Simulation summary

r2SCAN meta-GGA predicts that a neutral Cl-site vacancy (3-fold site) in PbCl2-type europium(II) chloride (24-atom cell, Eu-rich) has an E_f of 0.50 eV.
DFT (PBEsol) gives a neutral P-site vacancy (site 1 of 2) in orthorhombic In8P5As2Sb (Amm2) (32-atom cell, from the pure elements) (remark: doubtful) an E_f of 2.29 eV.
DFT (PBEsol) gives a neutral In antisite on the Se site in hexagonal Zr4InC2Se (P-6m2) (32-atom cell, from the pure elements) an E_f of 3.78 eV.
LAK predicts that a neutral Ru antisite on the Pt site (next to 8 Al and 2 Cu) in tetragonal RuPt2CuAl8 intermetallic (P422) (24-atom cell, from the pure elements) (remark: doubtful: it includes the strain energy of another functional's geometry) has an E_f of 0.76 eV.
r²SCAN+D3(BJ) predicts that a neutral As-site vacancy (site 1 of 5) in rhombohedral In4Ga3P2As5 (R3m) (42-atom cell, from the pure elements) (remark: doubtful: it includes the strain energy of another functional's geometry) has an E_f of 2.71 eV.
PET-MAD-S 1.6 (machine-learned potential) gives a neutral H interstitial defect in monoclinic GeSi4C2 (Cm) (42-atom cell, from the pure elements) an E_f of 1.15 eV.
HSE06 hybrid DFT predicts that a neutral P-site vacancy in monoclinic Al4PAs3 (Pm) (32-atom cell, from the pure elements) has an E_f of 4.70 eV.
SevenNet-0 (machine-learned potential) predicts that a neutral Mo antisite on the Mn site in rhombohedral Mo2CrMn3 intermetallic (R-3m) (24-atom cell, from the pure elements) has an E_f of 0.56 eV.